Calculated properties

- tetragonal Pd₄Cu₅(110) (space group #139), 5.7 Å slab: DFT (PBEsol) work function 4.84 eV
- tetragonal AgCu₅Zn₄(101) (space group #123), 5.7 Å slab: DFT (r2SCAN) work function 4.25 eV
- tetragonal CoPdNi₂(100) (space group #119), 8.9 Å slab: HISS work function 4.32 eV
- hexagonal TiAl₂(10-10) (space group #194), 4.4 Å slab: DFT (PBEsol) work function 4.14 eV
- RuCo2Ni2 (space group C2/m), (001) surface, 10.6 Å film: DFT (r2SCAN) work function 4.32 eV
- orthorhombic ZrAuGa(110) (space group #62), 5.2 Å slab: DFT (r2SCAN) work function 4.35 eV
- monoclinic Ni₃Cu₄(001) (space group #12), 10.4 Å slab: DFT (r2SCAN) work function 4.38 eV
- Sr₂IrO₃, (100)-oriented slab, roughly 7 angstroms thick, using the ordered phase's crystallographic axes, outermost iridium atoms replaced by rhodium: hybrid DFT (HSE06) (remark: doubtful: this k-mesh is coarse for a metal) work function 2.05 eV
- BaIrRhB2 (space group I-4m2), (100) surface, 5.8 Å film: hybrid DFT (HSE06) work function 3.85 eV
- trigonal LaZrNi₂Ge₂(11-20) (space group #164), 6.3 Å slab: DFT (PBEsol) work function 3.92 eV
- HgSb₂, (110)-oriented slab, ~10 Å thick: DFT (r2SCAN) work function 4.44 eV
- orthorhombic Rh₃Ni(110) (space group #47), 10.8 Å slab: HSEsol work function 5.16 eV
- hexagonal NbMoSi(10-10) (space group #189), 17.9 Å slab: TASK work function 3.85 eV
- TiCo (space group Pnma), (100) surface, 5.2 Å film: optB88-vdW work function 3.05 eV
- TiPt₄, (001)-oriented slab, roughly 14 angstroms thick, using the ordered phase's crystallographic axes, outermost platinum atoms replaced by iridium: DFT (LDA) work function 4.57 eV
- tetragonal CaHfIr(100) (space group #129), 4.5 Å slab: DFT (r2SCAN) work function 2.62 eV
- orthorhombic Nb₂Sn₃(001) (space group #64), 14.2 Å slab: DFT (r2SCAN) work function 4.31 eV
- tetragonal BaMnCoP₂(100) (space group #119), 5.7 Å slab: DFT (PBEsol) work function 3.50 eV
- tetragonal Co₂AgAl₃(110) (space group #123), 10.0 Å slab: DFT (PBEsol) work function 4.80 eV
- tetragonal Hf₅Te₄(110) (space group #87), 22.5 Å slab: HSE03 work function 3.49 eV
- tetragonal Ti₂Mo(001) (space group #139), 18.9 Å slab: TM work function 3.56 eV
- Ba4Zn2In (space group R-3m), (10-11) surface, 9.8 Å film: MS-PBEl work function 2.05 eV
- monoclinic Rh₃Pt₇(100) (space group #12), 20.6 Å slab: hybrid DFT (HSE06) work function 4.87 eV
- orthorhombic Ag₂In(001) (space group #63), 9.6 Å slab: DFT (r2SCAN) work function 4.35 eV